Computed values

Formula & Space group & Functional & Remark & Formation enthalpy [eV per atom] \\
\hline
YTeF & P6̄m2 & DFT (PBEsol) & - & -2.6 \\
TaMnIr₂ & I4̄m2 & HSE06 hybrid DFT & not the ground state & -0.5 \\
CaYGaSi & Amm2 & HSE06 hybrid DFT & doubtful: it includes the strain energy of another functional's geometry & -0.7 \\
Ag₂TaNb₅O₁₆ & P1 & DFT (PBEsol) & - & -2.4 \\
Rb2H2SSe & Pm & RPA@r²SCAN & - & -0.9 \\
PtPdTl & C2/m & optPBE-vdW & - & -0.1 \\
BeZnTe2 & Pmn21 & DFT (PBEsol) & - & -0.4 \\
Rb₂ScO₆Cl & Fm3̄m & optB88-vdW & - & -1.1 \\
MoPt₂Ni₂ & C2/m & mBEEF & - & -0.2 \\
RbCsAu4P2 & I-4m2 & AM05 & - & -0.4 \\
Lu₂Rh₃Ge & R3̄m & HSE06 hybrid DFT & doubtful: it includes the strain energy of another functional's geometry & -1.1 \\
Ta₆WPt & I4/mmm & HSE06 hybrid DFT & - & -0.3 \\